formula  case  functional  remark  result
sinoite (Si2N2O)  H in an interstitial position adjacent to F substituting for O, net charge -2 e  r²SCAN  -  Q_Si (Bader, single atom at r = 1.0 Å from the defect centre) 2.81 e; Q_Si (Bader, single atom at r = 1.9 Å from the defect centre) 1.83 e; Q_N (Bader, single atom at r = 2.3 Å from the defect centre) -2.27 e; Q_N (Bader, single atom at r = 2.6 Å from the defect centre) -2.29 e; average net Bader charge of 2 nitrogen atoms at a distance of 2.8 Å from the defect centre -2.26 e; average net Bader charge of 2 silicon atoms at a distance of 3.2 Å from the defect centre 3.12 e
bare NiSi(010), in the setting Pnma, whose b is the shortest axis  surface Si atom (bonded to 4 Ni and Si, and to Cl of the adsorbate; 0.1 Å above the adsorbate-free surface's top heavy atom) beside reacted GaCl3 (split into Cl2Ga (on Ni and Si) and Cl (on Si)), coverage 0.89 per nm²  r2SCAN on r2SCAN+rVV10 geometries  the thin slab distorts; the surface is metastable, as it has a lower form; other products may be lower  Bader atomic charge q(Si) in the electronic ground state 0.91 e; Bader charge on Si in the core-hole state, including the charge of the hole 0.13 e
bare Si(100), with buckled dimers (p(2×2))  surface Si atom (bonded to 3 Si, and to Cl of the adsorbate; 0.3 Å below the adsorbate-free surface's top heavy atom; one of 2 alike) beside intact adsorbed SOCl2, coverage 0.85 per nm²  r2SCAN on r2SCAN+rVV10 geometries  at best metastable, as a reacted form is lower; a bond of the surface opens  Bader atomic charge q(Si) in the electronic ground state 0.35 e; Bader charge on Si in the core-hole state, including the charge of the hole -0.60 e
low quartz (SiO2)  F in an interstitial position adjacent to Hf substituting for Si, net charge -1 e  r²SCAN  -  Q_Si (Bader, single atom at r = 4.2 Å from the defect centre) 3.22 e
amorphous Si3N4 with NH2 and NH surface densities of 4.3 and 4.3 nm⁻², respectively  surface Si atom (bonded to 3 N, and to N of the adsorbate; 1.3 Å below the adsorbate-free surface's top heavy atom) beside intact adsorbed ZrCp(NMe2)3, θ = 0.86 nm⁻²  r2SCAN on r2SCAN+rVV10 geometries  one small patch, and a learned potential made the glass; the surface is metastable, as it has a lower form; partly dissociated, with a bond stretched by over 18%; a bond of the surface opens  Bader atomic charge q(Si) in the electronic ground state 3.06 e; Bader charge on Si in the core-hole state, including the charge of the hole 2.95 e
bare CoSi2(111), ending in a Si-Co-Si trilayer  surface Si atom (bonded to 3 Co and 3 Si, and to Al of the adsorbate; 0.1 Å below the adsorbate-free surface's top heavy atom) beside intact adsorbed AlMe3, coverage 0.91 per nm²  r2SCAN on r2SCAN+rVV10 geometries  at best metastable, as a reacted form is lower  Bader atomic charge q(Si) in the electronic ground state 0.09 e; Bader charge on Si in the core-hole state, including the charge of the hole -0.78 e
4H-SiC  H in an interstitial position adjacent to the C vacancy, 4H polytype, charge -1, on the C site with 4 Si at 1.89 Å, atom: Si with 3 C at 1.90 to 1.99 Å and 1 Si at 2.61 Å, 1.7 Å from the defect  r²SCAN  the vacancy's electrons may be shared out unevenly  ground-state q_Bader(Si) 1.91 e; Si Bader charge variation ΔQ with respect to the perfect lattice -0.82 e
hydroxylated α-Al2O3(0001), with 15.3 bridging OH per nm²  Si atom (in Cl5Si2; bonded to 3 Cl and Si) of the adsorbed product of the step O-H* + Si2Cl6 → O-Si(SiCl3)Cl2* + HCl (SiCl3 = trichlorosilyl), coverage 0.73 per nm²  r2SCAN on r2SCAN+rVV10 geometries  the product may have lower forms  Bader atomic charge q(Si) in the electronic ground state 1.80 e; Bader charge on Si in the core-hole state, including the charge of the hole 1.33 e; Bader electron gain ΔN of the adsorbate in response to core ionization (overestimates the transferred charge) 0.15
bare C54-TiSi2(001)  surface Si atom (bonded to 2 Si and 3 Ti, and to O of the adsorbate; 0.1 Å below the adsorbate-free surface's top heavy atom) beside reacted H2O2 (split into OH (on Ti) and OH (on Si and Ti)), coverage 0.64 per nm²  r2SCAN on r2SCAN+rVV10 geometries  the thin slab distorts; the surface is metastable, as it has a lower form; other products may be lower  Bader atomic charge q(Si) in the electronic ground state 0.24 e; Bader charge on Si in the core-hole state, including the charge of the hole -0.27 e
clean Mo(110) surface  Si atom (bonded to 2 N and 2 C) of intact adsorbed SiMe2(NMe2)2, θ = 0.89 nm⁻²  r2SCAN on r2SCAN+rVV10 geometries  at best metastable, as a reacted form is lower; the hole is probably overscreened in this small cell  Bader charge on Si in the core-hole state, including the charge of the hole 2.24 e; Bader electron gain ΔN of the adsorbate in response to core ionization (overestimates the transferred charge) 0.52
Si0.5Ge0.5(100)-2×1 with 1 ML of H (one on every dimer atom)  surface Si atom (bonded to Si and 2 Ge, and to O of the adsorbate; level with the adsorbate-free surface's top heavy atom) beside reacted EtCOOH (turned into C3H7O2 (with H from the slab, on Si)), θ = 0.82 nm⁻²  r2SCAN on r2SCAN+rVV10 geometries  one random arrangement of the alloy; other products may be lower  Bader atomic charge q(Si) in the electronic ground state 1.06 e; Bader charge on Si in the core-hole state, including the charge of the hole 0.19 e